First-principles data

trigonal ScBe$_{2}$C$_{2}$ (space group P$\bar{3}$m1), spin-orbit: if heavy / isotropic Eliashberg theory in r2SCAN / superconducting temperature by isotropic Eliashberg theory in r2SCAN, with any correction for spin-orbit coupling 3.5 K
tetragonal gallium antimonate (space group I4$_{1}$md), temperature: 300 / r2SCAN / lattice thermal conductivity in its best direction at 300 K by the Boltzmann equation in r2SCAN 28.28 W/(m K) / mean lattice thermal conductivity with one isotope of each element at 300 K by the Boltzmann equation in r2SCAN 25.33 W/(m K) / share of the heat-carrying phonons' scattering that is by four-phonon collisions at 300 K by the Boltzmann equation in r2SCAN 3.0 % / free path beyond which half of the heat is carried at 300 K by the Boltzmann equation in r2SCAN 66.9 nm / lattice thermal conductivity along a at 300 K by the Boltzmann equation in r2SCAN 23.46 W/(m K) / lattice thermal conductivity along b at 300 K by the Boltzmann equation in r2SCAN 23.46 W/(m K)
(320) orthorhombic Zn$_{3}$TiGe$_{2}$N$_{6}$ surface (space group Pna2$_{1}$) / r2SCAN / surface energy 1.76 J/m2
rhombohedral Al$_{2}$Si$_{5}$C$_{5}$N$_{2}$ (space group R3m), temperature: 300, grain: 20 / r2SCAN+rVV10 / lattice thermal conductivity along c at 300 K by the Boltzmann equation in r2SCAN 179.20 W/(m K)
orthorhombic ZnCoS$_{2}$ (space group Pmc2$_{1}$) / r2SCAN (remark: without scattering by spins) / lattice thermal conductivity along a at 300 K by the Boltzmann equation in r2SCAN 35.77 W/(m K) / lattice thermal conductivity along b at 300 K by the Boltzmann equation in r2SCAN 33.01 W/(m K) / lattice thermal conductivity along c at 300 K by the Boltzmann equation in r2SCAN 32.37 W/(m K) / mean lattice thermal conductivity with one isotope of each element at 300 K by the Boltzmann equation in r2SCAN 35.93 W/(m K) / lattice thermal conductivity in its best direction at 300 K by the Boltzmann equation in r2SCAN 35.77 W/(m K)
BiSbTe3 (space group R3m) / r2SCAN's bands fitted to HSE06's (with spin-orbit coupling) / band gap of the bands used, in HSE06 with spin-orbit coupling 0.07 eV
rhombohedral Ca$_{2}$FeNbO$_{6}$ (space group R3) / r2SCAN+U / shear modulus 78 GPa / Young's modulus 199 GPa
ZnCN2 (space group R-3m) / r2SCAN / electronic permittivity by r2SCAN 4.51
tetragonal Zn$_{2}$SiSe$_{4}$ (space group I$\bar{4}$2m) / r2SCAN+rVV10 / magnetic moment 0.00 μB/atom
MgCo2O4 (space group P4122) / Boltzmann equation in r2SCAN (remark: without scattering by spins) / ratio of the best direction's lattice thermal conductivity to the worst's at 300 K by the Boltzmann equation in r2SCAN 1.05 / lattice thermal conductivity in its worst direction at 300 K by the Boltzmann equation in r2SCAN 30.45 W/(m K) / mean lattice thermal conductivity at 300 K by the Boltzmann equation in r2SCAN 30.99 W/(m K)
monoclinic Sn$_{5}$P$_{12}$S$_{5}$ (space group Pm) / HSE06 / computed least direct gap 0.79 eV
GeNb9O9Cl20F (space group Cm) / r2SCAN+D4 / volume 21.2 Å³/atom